Al<sub>2</sub>MgSi<sub>6</sub>O<sub>16</sub> (P1); r2SCAN shifted to the HSE06 gap; onset of direct absorption at 1 per μm: 7.63 eV; calculated onset above band gap: 0.96 eV; onset of direct absorption at 10 per μm: 8.81 eV; direct absorption at 589 nm: 0.00 per μm; efficiency of an ideal solar cell 0.5 μm thick by direct absorption: 0.0 %
UBi<sub>3</sub>Na<sub>3</sub>S<sub>8</sub> (R-3m); r2SCAN+rVV10; electrons per atom (filled shells, S 3p): 4.8; band centre from the valence band top (filled shells, S 3p): -2.92 eV
MgRhPt6 (P4/mmm); r2SCAN; net magnetic moment: 0.3 μB/atom
C<sub>14</sub>H<sub>22</sub>N<sub>8</sub>O<sub>12</sub> (P-1); HSE06; calculated band gap: 4.4 eV
Cs2PdPu3O12 (R-3); r2SCAN+U; sizes of spin moments (with spin-orbit coupling, Pu): 1.82 μB; net spin moment (with spin-orbit coupling): 5.70 μB per formula unit
RbBaPS4 (Pnma); r2SCAN+rVV10; mean Bader basin volume (Rb): 28.8 Å³; mean Bader basin volume (Ba): 26.1 Å³; mean Bader basin volume (P): 9.8 Å³; mean Bader basin volume (S): 32.0 Å³
SrIn2Cl4 (C2/m); r2SCAN+rVV10; nearest neighbours (Sr–Cl): 2.88 Å; nearest neighbours (In–Cl): 2.95 Å
Ta2AgZn (Cmm2); r2SCAN; states at Fermi level with spin-orbit coupling: 0.58 per eV per atom